First-principles data

When an adlayer of PtCp on Pt(111) (surface cell area 1.29 nm²) is calculated with r2SCAN+rVV10//rev-vdW-DF2 (remark: not checked against measurements; lies above a mixture of thinner and denser layers in rev-vdW-DF2), the mean formation energy per adsorbate (1.6 per nm², against Pt(s), CH4(g) and H2(g)) is 5.72 eV, the mean formation energy per adsorbate (2.3 per nm², against Pt(s), CH4(g) and H2(g)) is 5.58 eV and the mean formation energy per adsorbate (3.9 per nm², against Pt(s), CH4(g) and H2(g)) is 6.07 eV.
We ran optB88-vdW//rev-vdW-DF2 on OH on CoSi2(110) with mixed Co/Si termination (surface cell area 1.21 nm²) (remark: not checked against measurements; the surface itself rearranges; may be far too high, as forms that rebuild the surface were set aside) and found that its mean formation energy per adsorbate (14.0 per nm², against H2O(g) and H2(g)) is -0.85 eV.
We ran RPBE//rev-vdW-DF2 on W(110) with an adlayer of C atoms (surface cell area 1.14 nm²) (remark: the surface itself rearranges) and found that its mean formation energy per adsorbate (7.0 per nm², against CH4(g) and H2(g)) is 1.19 eV, its mean formation energy per adsorbate (10.5 per nm², against CH4(g) and H2(g)) is 1.36 eV, its mean formation energy per adsorbate (12.3 per nm², against CH4(g) and H2(g)) is 1.46 eV and its mean formation energy per adsorbate (13.2 per nm², against CH4(g) and H2(g)) is 1.52 eV.
When surface-bound OH on the (111) facet of iridium (surface cell area 1.03 nm²) is calculated with optB88-vdW//rev-vdW-DF2 (remark: a forced packing, past saturation), the mean formation energy per adsorbate (16.5 per nm², against H2O(g) and H2(g)) is 0.15 eV.
We ran optB88-vdW//rev-vdW-DF2 on surface-bound SiH on the (110) facet of molybdenum (surface cell area 1.12 nm²) and found that its mean formation energy per adsorbate (0.9 per nm², against SiH4(g) and H2(g)) is -1.39 eV, its mean formation energy per adsorbate (2.7 per nm², against SiH4(g) and H2(g)) is -1.43 eV, its mean formation energy per adsorbate (5.3 per nm², against SiH4(g) and H2(g)) is -1.42 eV, its mean formation energy per adsorbate (8.0 per nm², against SiH4(g) and H2(g)) is -1.39 eV, its mean formation energy per adsorbate (10.7 per nm², against SiH4(g) and H2(g)) is -1.27 eV and its mean formation energy per adsorbate (12.5 per nm², against SiH4(g) and H2(g)) is -1.10 eV.
When an adsorbed N(CH3)2 layer on Sc/Si-terminated ScSi(010) (lattice constants c < a < b) (surface cell area 1.16 nm²) is calculated with r2SCAN+rVV10//rev-vdW-DF2 (remark: not checked against measurements), the mean formation energy per adsorbate (0.9 per nm², against CH4(g), NH3(g) and H2(g)) is 0.93 eV, the mean formation energy per adsorbate (1.7 per nm², against CH4(g), NH3(g) and H2(g)) is 0.93 eV, the mean formation energy per adsorbate (2.6 per nm², against CH4(g), NH3(g) and H2(g)) is 0.93 eV, the mean formation energy per adsorbate (3.4 per nm², against CH4(g), NH3(g) and H2(g)) is 0.93 eV and the mean formation energy per adsorbate (5.2 per nm², against CH4(g), NH3(g) and H2(g)) is 1.00 eV.
We ran r2SCAN+rVV10//rev-vdW-DF2 on an overlayer of SiH on Si-terminated C54-phase TiSi2(111) (surface cell area 1.36 nm²) (remark: not checked against measurements) and found that its mean formation energy per adsorbate (0.7 per nm², against SiH4(g) and H2(g)) is -0.06 eV.
We ran optB88-vdW//rev-vdW-DF2 on a layer of OH adsorbed on the silicon-terminated (021) face of ZrSi2 (indexed with c < a < b) (surface cell area 0.92 nm²) (remark: not checked against measurements; the surface itself rearranges; at best metastable in rev-vdW-DF2; lies above a mixture of thinner and denser layers in rev-vdW-DF2; may be far too high, as forms that rebuild the surface were set aside) and found that its mean formation energy per adsorbate (16.4 per nm², against H2O(g) and H2(g)) is -1.12 eV.